* ZnO (space group P3m1), conduction electrons: HSE06 + SOC Seebeck coefficient at 300 K and a carrier concentration of 1e+18 cm⁻³ -315 μV/K, Seebeck coefficient at 300 K and a carrier concentration of 1e+19 cm⁻³ -137 μV/K, Seebeck coefficient at 300 K and a carrier concentration of 1e+20 cm⁻³ -39 μV/K
* Bi2WO6 (space group C2/m), p-type transport: r2SCAN + SOC Seebeck coefficient at 300 K and a carrier concentration of 1e+18 cm⁻³ 678 μV/K, Seebeck coefficient at 300 K and a carrier concentration of 1e+19 cm⁻³ 480 μV/K, Seebeck coefficient at 300 K and a carrier concentration of 1e+20 cm⁻³ 282 μV/K, Seebeck coefficient at 300 K and a carrier concentration of 1e+21 cm⁻³ 84 μV/K
* karrooite (MgTi2O5) (space group Cmcm), holes: r2SCAN + SOC Seebeck coefficient at 300 K and a carrier concentration of 1e+18 cm⁻³ 707 μV/K, Seebeck coefficient at 300 K and a carrier concentration of 1e+19 cm⁻³ 510 μV/K, Seebeck coefficient at 300 K and a carrier concentration of 1e+20 cm⁻³ 322 μV/K, Seebeck coefficient at 300 K and a carrier concentration of 1e+21 cm⁻³ 171 μV/K
* InSnTe (space group R-3m), p-type transport: HSE06 + SOC Seebeck coefficient at 300 K and a carrier concentration of 1e+18 cm⁻³ 286 μV/K, Seebeck coefficient at 300 K and a carrier concentration of 1e+19 cm⁻³ 144 μV/K, Seebeck coefficient at 300 K and a carrier concentration of 1e+20 cm⁻³ 59 μV/K